{"formula": "Y3Al5O12 garnet", "case": "In_Al center, at the 16a Wyckoff position with 6 O nearest neighbours, average distance 1.92 Å", "xc": "DFT-r2SCAN", "Bader charge of the In atom (defect charge 0) [e]": 2.00}
{"formula": "InF3(01-12)", "case": "top In atom (originally bonded to 6 F) carrying 2 C2H5 (the surface has 2 F fewer), 1.17 nm² cell", "xc": "r2SCAN+rVV10", "remark": "a state may be metastable", "Bader charge of the In atom [e]": 1.47, "total Bader charge of the ligands [e]": -0.55, "outward displacement of the In atom [Å]": 1.57, "length of the In atom's shortest bond to the surface [Å]": 2.33, "number of the In atom's remaining bonds to the surface": 3}
{"formula": "In2O3 (bixbyite), (111) surface, no adsorbates", "case": "top In atom (originally bonded to 5 O) carrying 3 HCOO (the surface has 3 H on its O atoms), 1.78 nm² surface cell", "xc": "r2SCAN+rVV10", "remark": "a state may be metastable", "Bader charge of the In atom [e]": 2.04, "total Bader charge of the ligands [e]": -2.19, "outward displacement of the In atom [Å]": 1.03, "length of the In atom's shortest bond to the surface [Å]": 2.11, "number of the In atom's remaining bonds to the surface": 3}
{"formula": "bare GaN(10-10) surface", "case": "reaction In (adatom) + Ga (top layer) → In (top layer) + Ga (adatom) (incorporation of an adatom), 1.32 nm² surface cell", "xc": "r2SCAN+rVV10", "remark": "includes a rearrangement of the surface", "Bader charge of the In atom (as an adatom) [e]": 0.46}
{"formula": "tetragonal HfO2", "case": "In_Hf center", "xc": "DFT-r2SCAN", "Bader charge of the In atom (defect charge -1) [e]": 2.02, "Bader charge of the In atom (defect charge -3) [e]": 0.89}
{"formula": "As2Se3", "sg": "C2/m, monoclinic", "case": "In_As center, at the 4i position with 6 Se nearest neighbours at 2.68 Å on average", "xc": "r2SCAN+rVV10", "remark": "this charge state isn't settled", "Bader charge of the In atom (defect charge -2) [e]": 1.19}
{"formula": "rock salt MgO", "case": "In_Mg center", "xc": "DFT-r2SCAN", "Bader charge of the In atom (defect charge +1) [e]": 1.89}
{"formula": "ScAl7N8", "sg": "Cm", "case": "In on Sc's site, an ordered alloy", "xc": "DFT-r2SCAN", "Bader charge of the In atom (defect charge 0) [e]": 1.55}
{"formula": "WO3", "sg": "P21/c, monoclinic", "case": "In_W center", "xc": "DFT-r2SCAN", "remark": "this charge state isn't settled", "Bader charge of the In atom (defect charge +1) [e]": 2.08, "Bader charge of the In atom (defect charge 0) [e]": 2.10, "Bader charge of the In atom (defect charge -3) [e]": 2.11}
{"formula": "monoclinic ZrO2", "sg": "P21/c, monoclinic", "case": "In_Zr center", "xc": "DFT-r2SCAN", "Bader charge of the In atom (defect charge -1) [e]": 2.03}
{"formula": "cubic Y2O3", "sg": "Ia-3", "case": "In on Y's site, on the 8a site with 6 O neighbours at a mean 2.28 Å", "xc": "DFT-r2SCAN", "Bader charge of the In atom (defect charge 0) [e]": 1.94, "Bader charge of the In atom (defect charge -2) [e]": 0.76}
{"formula": "2H-WS2", "sg": "P63/mmc, hexagonal", "case": "In_W center", "xc": "r2SCAN+rVV10", "remark": "this charge state isn't settled", "Bader charge of the In atom (defect charge -1) [e]": 1.38}